{"formula": "clean (110) facet of W", "case": "HfCl4 adsorbed on a full inhibitor layer of methanesulfonic acid (bound by MeSO3H → CH3SO3* + ½ H2; 6.1 per nm²), less one molecule per cell,, A = 1.48 nm² per cell", "xc": "transition-state theory on r2SCAN+rVV10", "remark": "not checked against measurements; with estimated vibrations", "Arrhenius parameter E_a of molecular desorption at 250 °C [eV]": 1.18, "log10 of the frequency factor for molecular desorption in s⁻¹ at 250 °C": 17.8, "log10 of the rate constant for non-dissociative desorption in s⁻¹ at 150 °C": 3.8, "log10 of the rate constant for non-dissociative desorption in s⁻¹ at 250 °C": 6.5, "log10 of the rate constant for non-dissociative desorption in s⁻¹ at 350 °C": 8.3}
{"formula": "amorphous SiO2 film surface with an areal OH density of 4.1/nm²", "case": "tetrakis(dimethylamido)hafnium adsorbed on a full inhibitor layer of acetic acid (bound by AcOH + OH* → C2H3O2* + H2O; 3.4 per nm²), A = 1.45 nm² per cell", "xc": "transition-state theory on optB88-vdW//r2SCAN+rVV10", "remark": "not checked against measurements; one patch of a glass that a learned potential made; the slab has a lower form; with estimated vibrations", "Arrhenius parameter E_a of molecular desorption at 250 °C [eV]": 1.15, "log10 of the rate constant for non-dissociative desorption in s⁻¹ at 150 °C": 8.5, "log10 of the rate constant for non-dissociative desorption in s⁻¹ at 250 °C": 11.2, "log10 of the rate constant for non-dissociative desorption in s⁻¹ at 350 °C": 12.9}
{"formula": "amorphous Si3N4 with 4.3 NH2 and 4.3 NH per nm²", "case": "RuO4 adsorbed on a full inhibitor layer of acetylacetone (enol) (bound by Hacac + NH2* → C5H7O2* + NH3; 3.4 per nm²), less one molecule per cell,, 1.16 nm² cell", "xc": "transition-state theory on optB88-vdW//r2SCAN+rVV10", "remark": "not checked against measurements; one patch of a glass that a learned potential made; the slab has a lower form; with estimated vibrations", "Arrhenius parameter E_a of molecular desorption at 250 °C [eV]": 0.58, "log10 of the rate constant for non-dissociative desorption in s⁻¹ at 150 °C": 8.5, "log10 of the rate constant for non-dissociative desorption in s⁻¹ at 250 °C": 9.9, "log10 of the rate constant for non-dissociative desorption in s⁻¹ at 350 °C": 10.7}
{"formula": "clean TiN (100) facet", "case": "tricarbonyl(trimethylenemethane)ruthenium adsorbed on a full inhibitor layer of acetic acid (bound by AcOH → C2H3O2* + ½ H2; 5.6 per nm²), less one molecule per cell,, A = 1.78 nm² per cell", "xc": "transition-state theory on rev-vdW-DF2//r2SCAN+rVV10", "remark": "not checked against measurements; with estimated vibrations", "Arrhenius parameter E_a of molecular desorption at 250 °C [eV]": 0.77, "log10 of the rate constant for non-dissociative desorption in s⁻¹ at 150 °C": 8.3, "log10 of the rate constant for non-dissociative desorption in s⁻¹ at 250 °C": 10.1, "log10 of the rate constant for non-dissociative desorption in s⁻¹ at 350 °C": 11.3}
{"formula": "amorphous HfO2 film surface with an areal OH density of 6.7/nm²", "case": "tricarbonyl(trimethylenemethane)ruthenium adsorbed on a full inhibitor layer of (dimethylamino)trimethylsilane (bound by SiMe3(NMe2) + H* → SiC3H9* + C2H7N; 2.5 per nm²), less one molecule per cell,, A = 1.19 nm² per cell", "xc": "transition-state theory on optB88-vdW//r2SCAN+rVV10", "remark": "not checked against measurements; one patch of a glass that a learned potential made; with estimated vibrations", "Arrhenius parameter E_a of molecular desorption at 250 °C [eV]": 0.85, "log10 of the rate constant for non-dissociative desorption in s⁻¹ at 150 °C": 7.4, "log10 of the rate constant for non-dissociative desorption in s⁻¹ at 250 °C": 9.3, "log10 of the rate constant for non-dissociative desorption in s⁻¹ at 350 °C": 10.6}
{"formula": "bare Cu(111)", "case": "MoO2Cl2 adsorbed on a full inhibitor layer of ethanol (bound by EtOH → C2H5O* + ½ H2; 4.7 per nm²), 1.48 nm² cell", "xc": "transition-state theory on optB88-vdW//r2SCAN+rVV10", "remark": "not checked against measurements; the inhibitors move aside, over an unknown barrier; with estimated vibrations", "Arrhenius parameter E_a of molecular desorption at 400 °C [eV]": 1.50, "log10 of the rate constant for non-dissociative desorption in s⁻¹ at 250 °C": 2.9, "log10 of the rate constant for non-dissociative desorption in s⁻¹ at 400 °C": 6.2, "log10 of the rate constant for non-dissociative desorption in s⁻¹ at 550 °C": 8.2}
{"formula": "clean (0001) facet of Ru", "case": "dichlorobis(cyclopentadienyl)hafnium adsorbed on a full inhibitor layer of butanethiol (bound by BuSH → C4H9S* + ½ H2; 5.7 per nm²), less one molecule per cell,, A = 1.57 nm² per cell", "xc": "transition-state theory on optB88-vdW//r2SCAN+rVV10", "remark": "not checked against measurements; with estimated vibrations", "Arrhenius parameter E_a of molecular desorption at 250 °C [eV]": 0.70, "log10 of the rate constant for non-dissociative desorption in s⁻¹ at 150 °C": 9.2, "log10 of the rate constant for non-dissociative desorption in s⁻¹ at 250 °C": 10.9, "log10 of the rate constant for non-dissociative desorption in s⁻¹ at 350 °C": 11.9}
{"formula": "amorphous Al2O3 film surface with an areal OH density of 7.2/nm²", "case": "WF6 adsorbed on a full inhibitor layer of bis(dimethylamino)dimethylsilane (bound by SiMe2(NMe2)2 + H* → SiC4H12N* + C2H7N; 1.8 per nm²), less one molecule per cell,, A = 1.11 nm² per cell", "xc": "transition-state theory on r2SCAN+rVV10", "remark": "not checked against measurements; one patch of a glass that a learned potential made; the slab has a lower form; with estimated vibrations", "Arrhenius parameter E_a of molecular desorption at 400 °C [eV]": 1.03, "log10 of the frequency factor for molecular desorption in s⁻¹ at 400 °C": 17.7, "log10 of the rate constant for non-dissociative desorption in s⁻¹ at 250 °C": 7.7, "log10 of the rate constant for non-dissociative desorption in s⁻¹ at 400 °C": 10.0, "log10 of the rate constant for non-dissociative desorption in s⁻¹ at 550 °C": 11.4}
{"formula": "amorphous Ta2O5 film surface with an areal OH density of 4.7/nm²", "case": "tricarbonyl(trimethylenemethane)ruthenium adsorbed on a full inhibitor layer of ethanol (bound by EtOH + OH* → C2H5O* + H2O; 4.7 per nm²), less one molecule per cell,, A = 1.27 nm² per cell", "xc": "transition-state theory on HSE06-D3(BJ)//r2SCAN+rVV10", "remark": "not checked against measurements; one patch of a glass that a learned potential made; the slab has a lower form; with estimated vibrations", "Arrhenius parameter E_a of molecular desorption at 250 °C [eV]": 0.60, "log10 of the rate constant for non-dissociative desorption in s⁻¹ at 150 °C": 10.4, "log10 of the rate constant for non-dissociative desorption in s⁻¹ at 250 °C": 11.8, "log10 of the rate constant for non-dissociative desorption in s⁻¹ at 350 °C": 12.7}
{"formula": "clean (110) facet of Mo", "case": "Mo(C6H6)2 adsorbed on a full inhibitor layer of aniline (bound by aniline → C6H6N* + ½ H2; 2.6 per nm²), A = 1.54 nm² per cell", "xc": "transition-state theory on optB88-vdW//r2SCAN+rVV10", "remark": "not checked against measurements; a structure isn't fully relaxed; with estimated vibrations", "Arrhenius parameter E_a of molecular desorption at 250 °C [eV]": 0.60, "log10 of the rate constant for non-dissociative desorption in s⁻¹ at 150 °C": 9.3, "log10 of the rate constant for non-dissociative desorption in s⁻¹ at 250 °C": 10.7, "log10 of the rate constant for non-dissociative desorption in s⁻¹ at 350 °C": 11.6}
{"formula": "native oxide of tungsten, modeled as amorphous WO3 with 4.1 OH per nm²", "case": "MoO2Cl2 adsorbed, A = 1.46 nm² per cell", "xc": "transition-state theory on optB88-vdW//r2SCAN+rVV10", "remark": "not checked against measurements; one patch of a glass that a learned potential made", "Arrhenius parameter E_a of molecular desorption at 250 °C [eV]": 0.65, "log10 of the rate constant for non-dissociative desorption in s⁻¹ at 150 °C": 9.2, "log10 of the rate constant for non-dissociative desorption in s⁻¹ at 250 °C": 10.7, "log10 of the rate constant for non-dissociative desorption in s⁻¹ at 350 °C": 11.7, "log10 of the rate constant for non-dissociative desorption in s⁻¹ at 450 °C": 12.4}
{"formula": "Cu2O(100) with 5.6 bridging OH/nm² (model of native copper oxide)", "case": "RuO4 adsorbed, A = 1.43 nm² per cell", "xc": "transition-state theory on rev-vdW-DF2//r2SCAN+rVV10", "remark": "not checked against measurements; an electron probably moves on adsorption; its electronic state is in doubt", "Arrhenius parameter E_a of molecular desorption at 250 °C [eV]": 1.41, "log10 of the rate constant for non-dissociative desorption in s⁻¹ at 150 °C": -0.8, "log10 of the rate constant for non-dissociative desorption in s⁻¹ at 250 °C": 2.4, "log10 of the rate constant for non-dissociative desorption in s⁻¹ at 350 °C": 4.6, "log10 of the rate constant for non-dissociative desorption in s⁻¹ at 450 °C": 6.1}